Within r²SCAN, Hf₂PTe [P6₃/mmc, hexagonal] is found to have a volume-specific absorption cross-section σ_abs/V of a small sphere in H₂O (400–700 nm) of 18 μm²/μm³ and a volume-specific absorption cross-section σ_abs/V of a small sphere in H₂O (700–1350 nm) of 6.0 μm²/μm³.
Ce3Al [P63/mmc] was studied in r²SCAN, where its volume-specific absorption cross-section σ_abs/V of a small sphere in H₂O (400–700 nm) equals 13 μm²/μm³ and its volume-specific absorption cross-section σ_abs/V of a small sphere in H₂O (700–1350 nm) equals 3.8 μm²/μm³.
Within r²SCAN, Ba₄PtAu₂ intermetallic [C2/m, monoclinic] is found to have a volume-specific absorption cross-section σ_abs/V of a small sphere in H₂O (400–700 nm) of 34 μm²/μm³ and a volume-specific absorption cross-section σ_abs/V of a small sphere in H₂O (700–1350 nm) of 9.6 μm²/μm³.
Within r²SCAN, FeNi2Zn [I4/mmm] is found to have a volume-specific absorption cross-section σ_abs/V of a small sphere in H₂O (400–700 nm) of 13 μm²/μm³ and a volume-specific absorption cross-section σ_abs/V of a small sphere in H₂O (700–1350 nm) of 5.9 μm²/μm³.
Within r²SCAN, ScPd₈ intermetallic [I4/mmm, tetragonal] is found to have a volume-specific absorption cross-section σ_abs/V of a small sphere in H₂O (400–700 nm) of 16 μm²/μm³ and a volume-specific absorption cross-section σ_abs/V of a small sphere in H₂O (700–1350 nm) of 4.2 μm²/μm³.
Within r²SCAN, YPtAu₂ intermetallic [I4/mmm, tetragonal] is found to have a volume-specific absorption cross-section σ_abs/V of a small sphere in H₂O (400–700 nm) of 14 μm²/μm³ and a volume-specific absorption cross-section σ_abs/V of a small sphere in H₂O (700–1350 nm) of 7.0 μm²/μm³.
Cu5PdS4 [Pmmn] was studied in r²SCAN, where its volume-specific absorption cross-section σ_abs/V of a small sphere in H₂O (400–700 nm) equals 20 μm²/μm³ and its volume-specific absorption cross-section σ_abs/V of a small sphere in H₂O (700–1350 nm) equals 13 μm²/μm³.
Within r²SCAN, SrCuSn₂ intermetallic [Cmcm, orthorhombic] is found to have a volume-specific absorption cross-section σ_abs/V of a small sphere in H₂O (400–700 nm) of 17 μm²/μm³ and a volume-specific absorption cross-section σ_abs/V of a small sphere in H₂O (700–1350 nm) of 7.3 μm²/μm³.
Within r²SCAN, Si₇C [P4̄3m, cubic] is found to have a volume-specific absorption cross-section σ_abs/V of a small sphere in H₂O (400–700 nm) of 1.7 μm²/μm³ and a volume-specific absorption cross-section σ_abs/V of a small sphere in H₂O (700–1350 nm) of 0.92 μm²/μm³.
Within r²SCAN, BaCuZn intermetallic [P6₃/mmc, hexagonal] is found to have a volume-specific absorption cross-section σ_abs/V of a small sphere in H₂O (400–700 nm) of 34 μm²/μm³ and a volume-specific absorption cross-section σ_abs/V of a small sphere in H₂O (700–1350 nm) of 5.6 μm²/μm³.
Within r²SCAN, ZrNbAl₂ intermetallic [P4/mmm, tetragonal] is found to have a volume-specific absorption cross-section σ_abs/V of a small sphere in H₂O (400–700 nm) of 15 μm²/μm³ and a volume-specific absorption cross-section σ_abs/V of a small sphere in H₂O (700–1350 nm) of 5.7 μm²/μm³.
Within r²SCAN, Na₂ZrOsO₆ (sodium zirconium osmium oxide) [Fm3̄m, cubic] is found to have a volume-specific absorption cross-section σ_abs/V of a small sphere in H₂O (400–700 nm) of 7.3 μm²/μm³ and a volume-specific absorption cross-section σ_abs/V of a small sphere in H₂O (700–1350 nm) of 21 μm²/μm³.
Sc4AlC2Sb [P-6m2] was studied in r²SCAN, where its volume-specific absorption cross-section σ_abs/V of a small sphere in H₂O (400–700 nm) equals 21 μm²/μm³ and its volume-specific absorption cross-section σ_abs/V of a small sphere in H₂O (700–1350 nm) equals 5.5 μm²/μm³.
Mg₃GeN [Pm3̄m, cubic] was studied in r²SCAN, where its volume-specific absorption cross-section σ_abs/V of a small sphere in H₂O (400–700 nm) equals 19 μm²/μm³ and its volume-specific absorption cross-section σ_abs/V of a small sphere in H₂O (700–1350 nm) equals 15 μm²/μm³.
Within r²SCAN+rVV10, La6SbAs5 [C2/m] is found to have a volume-specific absorption cross-section σ_abs/V of a small sphere in H₂O (400–700 nm) of 10 μm²/μm³ and a volume-specific absorption cross-section σ_abs/V of a small sphere in H₂O (700–1350 nm) of 4.6 μm²/μm³.
Within r²SCAN, Hf₂Pd₅Pt intermetallic [Pbam, orthorhombic] is found to have a volume-specific absorption cross-section σ_abs/V of a small sphere in H₂O (400–700 nm) of 5.8 μm²/μm³ and a volume-specific absorption cross-section σ_abs/V of a small sphere in H₂O (700–1350 nm) of 1.2 μm²/μm³.
Pd₉AgZn₂ intermetallic [P4/mmm, tetragonal] was studied in r²SCAN, where its volume-specific absorption cross-section σ_abs/V of a small sphere in H₂O (400–700 nm) equals 19 μm²/μm³ and its volume-specific absorption cross-section σ_abs/V of a small sphere in H₂O (700–1350 nm) equals 4.2 μm²/μm³.
Within r²SCAN, Ba₈PtAu₄ intermetallic [R3̄m, rhombohedral] is found to have a volume-specific absorption cross-section σ_abs/V of a small sphere in H₂O (400–700 nm) of 52 μm²/μm³ and a volume-specific absorption cross-section σ_abs/V of a small sphere in H₂O (700–1350 nm) of 7.6 μm²/μm³.
Within r²SCAN, YbCr₂Al₂₀ intermetallic [Fd3̄m, cubic] is found to have a volume-specific absorption cross-section σ_abs/V of a small sphere in H₂O (400–700 nm) of 9.2 μm²/μm³ and a volume-specific absorption cross-section σ_abs/V of a small sphere in H₂O (700–1350 nm) of 2.5 μm²/μm³.
ZrNiGa intermetallic [P6̄2m, hexagonal] was studied in r²SCAN, where its volume-specific absorption cross-section σ_abs/V of a small sphere in H₂O (400–700 nm) equals 11 μm²/μm³ and its volume-specific absorption cross-section σ_abs/V of a small sphere in H₂O (700–1350 nm) equals 3.5 μm²/μm³.
Within r²SCAN, ZrGa₂Al intermetallic [P4/mmm, tetragonal] is found to have a volume-specific absorption cross-section σ_abs/V of a small sphere in H₂O (400–700 nm) of 14 μm²/μm³ and a volume-specific absorption cross-section σ_abs/V of a small sphere in H₂O (700–1350 nm) of 4.5 μm²/μm³.
Within r²SCAN, Y₃ScCu₄ intermetallic [P4/mmm, tetragonal] is found to have a volume-specific absorption cross-section σ_abs/V of a small sphere in H₂O (400–700 nm) of 29 μm²/μm³ and a volume-specific absorption cross-section σ_abs/V of a small sphere in H₂O (700–1350 nm) of 6.7 μm²/μm³.
Within r²SCAN, Y₂Au₃Ga₆ intermetallic [P6̄2m, hexagonal] is found to have a volume-specific absorption cross-section σ_abs/V of a small sphere in H₂O (400–700 nm) of 11 μm²/μm³ and a volume-specific absorption cross-section σ_abs/V of a small sphere in H₂O (700–1350 nm) of 5.4 μm²/μm³.
Within r²SCAN, RhCu₅ intermetallic [C2/m, monoclinic] is found to have a volume-specific absorption cross-section σ_abs/V of a small sphere in H₂O (400–700 nm) of 16 μm²/μm³ and a volume-specific absorption cross-section σ_abs/V of a small sphere in H₂O (700–1350 nm) of 3.9 μm²/μm³.